BCl3 on the unpassivated (10-10) face of wurtzite ZnO (not dissociated, surface concentration 0.75E14 cm-2) was studied in HSE06-D3//r2SCAN+rVV10 (remark: not checked against measurements; at best metastable, as a reacted form is lower in r2SCAN+rVV10), where its adsorption energy (negative if bound) equals -2.77 eV. Within RPBE-D3//r2SCAN+rVV10, MeSO3H adsorbed on 4H-SiC(0001), with one OH on each top Si atom (coverage 1.02 per nm², intact) (remark: not checked against measurements; an idealized termination) is found to have an adsorption energy (negative if bound) of -0.66 eV. Within ωB97M-V//r2SCAN+rVV10, AlMe2Cl adsorbed on amorphous Al2O3 with 7.2 OH per nm² (not dissociated, surface concentration 0.90E14 cm-2) (remark: not checked against measurements; one small patch, and a learned potential made the glass; counts from the monomer, though the vapour can be largely dimers; the surface is metastable, as it has a lower form; a bond of the surface opens) is found to have an adsorption energy (negative if bound) of -2.28 eV. HBr on H-terminated Si(110), all top-layer Si dangling bonds capped by H (not dissociated, surface concentration 0.80E14 cm-2) was studied in rev-vdW-DF2//r2SCAN+rVV10 (remark: not checked against measurements), where its adsorption energy (negative if bound) equals -0.15 eV. SiF4 on a chlorinated rutile TiO2(110) slab with 2.6 terminal and 2.6 bridging Cl per square nanometre (not dissociated, surface concentration 0.87E14 cm-2) was studied in rev-vdW-DF2//r2SCAN+rVV10 (remark: not checked against measurements; depends on the slab's thickness; at best metastable, as a reacted form is lower in r2SCAN+rVV10), where its adsorption energy (negative if bound) equals -0.50 eV. CH4 adsorbed on Al/Ni-terminated NiAl(110) precovered with 5.3 CH3 per nm² (0.94 nm² cell) was studied in rev-vdW-DF2 (remark: this method missed its lab check on clean surfaces), where its adsorption energy (negative if bound) equals -0.17 eV and its change in adsorption energy from the clean surface (positive if weaker) equals -0.05 eV. SiMe2(OMe)2 adsorbed on α-cristobalite SiO2(101) with 4.9 single silanols per nm² (not dissociated, surface concentration 0.61E14 cm-2) was studied in HSE06-D3//r2SCAN+rVV10 (remark: the same calculation in r2SCAN+rVV10 missed its lab check), where its adsorption energy (negative if bound) equals -1.10 eV. AlH3 adsorbed on W(110) was studied in rev-vdW-DF2 (remark: this method missed its lab check), where its adsorption energy (negative if bound) equals -3.49 eV and its formation energy (against Al(s) and H2(g)) equals -2.11 eV.